CdPb3S3Se (R3m, No. 160)
functional: r2SCAN
average electron effective mass: 0.27 m_0